open-framework Si (Si24) (Cmcm), electrons / HSE06+SOC / Seebeck coefficient α for a doping density of 1e+18/cm³ at room temperature: -518 μV K⁻¹ / Seebeck coefficient α for a doping density of 1e+19/cm³ at room temperature: -320 μV K⁻¹ / Seebeck coefficient α for a doping density of 1e+20/cm³ at room temperature: -130 μV K⁻¹ / Seebeck coefficient α for a doping density of 1e+21/cm³ at room temperature: -33 μV K⁻¹
CuBeGaSe3 (Cm), holes / r²SCAN+SOC (remark: The undoped crystal's own electrons and holes change the coefficient by 10 μV/K or more up to 10¹⁸ per cm³ at 900 K, and the second set's often at heavier doping and lower temperature too. Those values hang on the gap, and on giving electrons and holes the same relaxation time. r2SCAN usually makes a gap too narrow. HSE06 gives these bands a gap of 1.78 eV) / Seebeck coefficient α for a doping density of 1e+18/cm³ at room temperature: 579 μV K⁻¹ / Seebeck coefficient α for a doping density of 1e+19/cm³ at room temperature: 381 μV K⁻¹ / Seebeck coefficient α for a doping density of 1e+20/cm³ at room temperature: 184 μV K⁻¹ / Seebeck coefficient α for a doping density of 1e+21/cm³ at room temperature: 33 μV K⁻¹
indium oxide chloride (Pmmn), holes / r²SCAN+SOC / Seebeck coefficient α for a doping density of 1e+18/cm³ at room temperature: 729 μV K⁻¹ / Seebeck coefficient α for a doping density of 1e+19/cm³ at room temperature: 531 μV K⁻¹ / Seebeck coefficient α for a doping density of 1e+20/cm³ at room temperature: 334 μV K⁻¹ / Seebeck coefficient α for a doping density of 1e+21/cm³ at room temperature: 148 μV K⁻¹
SrTi(BO3)2 (R-3), holes / r²SCAN+SOC / Seebeck coefficient α for a doping density of 1e+18/cm³ at room temperature: 717 μV K⁻¹ / Seebeck coefficient α for a doping density of 1e+19/cm³ at room temperature: 519 μV K⁻¹ / Seebeck coefficient α for a doping density of 1e+20/cm³ at room temperature: 324 μV K⁻¹ / Seebeck coefficient α for a doping density of 1e+21/cm³ at room temperature: 154 μV K⁻¹
La2AgP2O (C2/m), holes / r²SCAN+SOC (remark: The undoped crystal's own electrons and holes change the coefficient by 10 μV/K or more up to 10¹⁹ per cm³ at 600 K and up to 10²⁰ at 900 K, and the second set's often at heavier doping and lower temperature too. Those values hang on the gap, and on giving electrons and holes the same relaxation time. r2SCAN usually makes a gap too narrow. HSE06 gives these bands a gap of 0.57 eV) / Seebeck coefficient α for a doping density of 1e+18/cm³ at room temperature: 484 μV K⁻¹ / Seebeck coefficient α for a doping density of 1e+19/cm³ at room temperature: 290 μV K⁻¹ / Seebeck coefficient α for a doping density of 1e+20/cm³ at room temperature: 113 μV K⁻¹ / Seebeck coefficient α for a doping density of 1e+21/cm³ at room temperature: 22 μV K⁻¹
MoSBr (F-43m), electrons / HSE06+SOC / Seebeck coefficient α for a doping density of 1e+18/cm³ at room temperature: -549 μV K⁻¹ / Seebeck coefficient α for a doping density of 1e+19/cm³ at room temperature: -352 μV K⁻¹ / Seebeck coefficient α for a doping density of 1e+20/cm³ at room temperature: -167 μV K⁻¹ / Seebeck coefficient α for a doping density of 1e+21/cm³ at room temperature: -45 μV K⁻¹
BaGa2Se4 (Cccm), electrons / r²SCAN+SOC / Seebeck coefficient α for a doping density of 1e+18/cm³ at room temperature: -368 μV K⁻¹ / Seebeck coefficient α for a doping density of 1e+19/cm³ at room temperature: -181 μV K⁻¹ / Seebeck coefficient α for a doping density of 1e+20/cm³ at room temperature: -52 μV K⁻¹
Sr2(SeO4)F2 (C2/c), electrons / HSE06+SOC / Seebeck coefficient α for a doping density of 1e+18/cm³ at room temperature: -424 μV K⁻¹ / Seebeck coefficient α for a doping density of 1e+19/cm³ at room temperature: -232 μV K⁻¹ / Seebeck coefficient α for a doping density of 1e+20/cm³ at room temperature: -80 μV K⁻¹
Bi2Hg3S2Cl8 (C2/m), electrons / r²SCAN+SOC / Seebeck coefficient α for a doping density of 1e+18/cm³ at room temperature: -635 μV K⁻¹ / Seebeck coefficient α for a doping density of 1e+19/cm³ at room temperature: -437 μV K⁻¹ / Seebeck coefficient α for a doping density of 1e+20/cm³ at room temperature: -243 μV K⁻¹ / Seebeck coefficient α for a doping density of 1e+21/cm³ at room temperature: -65 μV K⁻¹
MgCd4Se5 (I-4), holes / r²SCAN+SOC / Seebeck coefficient α for a doping density of 1e+18/cm³ at room temperature: 530 μV K⁻¹ / Seebeck coefficient α for a doping density of 1e+19/cm³ at room temperature: 334 μV K⁻¹ / Seebeck coefficient α for a doping density of 1e+20/cm³ at room temperature: 155 μV K⁻¹ / Seebeck coefficient α for a doping density of 1e+21/cm³ at room temperature: 53 μV K⁻¹
bismuth scandium sulfide Bi3ScS6 (P21/m), holes / r²SCAN+SOC (remark: The undoped crystal's own electrons and holes change the coefficient by 10 μV/K or more up to 10¹⁹ per cm³ at 900 K, and the second set's often at heavier doping and lower temperature too. Those values hang on the gap, and on giving electrons and holes the same relaxation time. r2SCAN usually makes a gap too narrow. HSE06 gives these bands a gap of 1.07 eV) / Seebeck coefficient α for a doping density of 1e+18/cm³ at room temperature: 516 μV K⁻¹ / Seebeck coefficient α for a doping density of 1e+19/cm³ at room temperature: 320 μV K⁻¹ / Seebeck coefficient α for a doping density of 1e+20/cm³ at room temperature: 140 μV K⁻¹ / Seebeck coefficient α for a doping density of 1e+21/cm³ at room temperature: 35 μV K⁻¹
diindium sulfide (P31m), holes / r²SCAN+SOC (remark: The undoped crystal's own electrons and holes change the coefficient by 10 μV/K or more up to 10²⁰ per cm³ at 300 K, up to 10²⁰ at 600 K and up to 10²¹ at 900 K, and the second set's often at heavier doping and lower temperature too. Those values hang on the overlap, and on giving electrons and holes the same relaxation time. r2SCAN can close a real gap. HSE06 gives these bands no gap) / Seebeck coefficient α for a doping density of 1e+18/cm³ at room temperature: 53 μV K⁻¹ / Seebeck coefficient α for a doping density of 1e+19/cm³ at room temperature: 53 μV K⁻¹ / Seebeck coefficient α for a doping density of 1e+20/cm³ at room temperature: 54 μV K⁻¹ / Seebeck coefficient α for a doping density of 1e+21/cm³ at room temperature: 29 μV K⁻¹